Calculated properties

* LiAuSb [P4/nmm], (100) in-plane biaxial strain of -3%, no out-of-plane cell relaxation: r²SCAN DOS within ~0.2 eV of E_F 0.447 states/eV per atom, ΔE vs. the undeformed cell 13.96 meV atom⁻¹, average in-plane stress (tensile positive) -3.356 GPa
* PbSi3C3Sn [P3m1], +1.6% biaxial strain in the (0001) plane, other dimensions held: r²SCAN+rVV10 (remark: doubtful: the k-mesh, or the interpolation on it, may be too coarse) DOS within ~0.2 eV of E_F 0.191 states/eV per atom
* BaCaNb2O6 [P4/mmm], [100] axis strained uniaxially by +1.5%: optB88-vdW DOS within ~0.2 eV of E_F 0.250 states/eV per atom
* PtCu2 [P-3m1]: AM05 DOS within ~0.2 eV of E_F 0.348 states/eV per atom, average Fermi velocity 8.351 10⁵ m/s
* CuAl2-type Ta2Ni: GGA-PBEsol DOS within ~0.2 eV of E_F 0.972 states/eV per atom
* Au4C3 [R-3m], at 7.5 GPa: GGA-PBE DOS within ~0.2 eV of E_F 0.422 states/eV per atom
* YB6 [Pm-3m], +2.25% isotropic strain within the (111) plane: r²SCAN DOS within ~0.2 eV of E_F 0.118 states/eV per atom, ΔE vs. the undeformed cell 6.053 meV atom⁻¹, average in-plane stress (tensile positive) 4.622 GPa
* Si2CGe [R3m], [0001] axis strained uniaxially by +0.5%: GFN1-xTB (tight binding) DOS within ~0.2 eV of E_F 0.126 states/eV per atom, ΔE vs. the undeformed cell 0.332 meV atom⁻¹, tension-positive uniaxial stress 1.116 GPa
* SbVTe4 [P-6m2]: PBE+D3(BJ) DOS within ~0.2 eV of E_F 0.506 states/eV per atom, DOS spin polarization near E_F -26.95 %, largest single-site spin moment (m_max) 0.911 Bohr magnetons
* SnSi2 [I4/mmm]: LDA DOS within ~0.2 eV of E_F 0.449 states/eV per atom, average Fermi velocity 12.55 10⁵ m/s, relative energy vs. the P-3m1 polymorph 235.0 meV atom⁻¹
* Pd3Au3Sn2 [Pmm2], -2.4% isotropic strain within the (001) plane: GGA-PBEsol DOS within ~0.2 eV of E_F 0.416 states/eV per atom, ΔE vs. the undeformed cell 5.545 meV atom⁻¹, average in-plane stress (tensile positive) -2.256 GPa
* Fe3Co3Si2 [R3m], -1% isotropic strain within the (0001) plane: LDA DOS within ~0.2 eV of E_F 0.827 states/eV per atom, DOS spin polarization near E_F -37.33 %, largest single-site spin moment (m_max) 2.460 Bohr magnetons, ΔE vs. the undeformed cell 3.504 meV atom⁻¹, average in-plane stress (tensile positive) -5.362 GPa
* NbWSe4 [P-6m2], -3.6% isotropic strain within the (0001) plane: LDA DOS within ~0.2 eV of E_F 0.535 states/eV per atom, ΔE vs. the undeformed cell 39.16 meV atom⁻¹, average in-plane stress (tensile positive) -8.713 GPa
* ZnGeN2 [P-6m2], at the lattice parameters of ZnSiN2: vdW-DF DOS within ~0.2 eV of E_F 0.321 states/eV per atom, average Fermi velocity 3.335 10⁵ m/s
* Pb2HfNbO6 [Fm-3m]: r²SCAN DOS within ~0.2 eV of E_F 0.430 states/eV per atom
* HfMoN2 [P3m1], on the lattice of TiMoN2: RPBE+SOC DOS within ~0.2 eV of E_F 0.363 states/eV per atom, average Fermi velocity 2.423 10⁵ m/s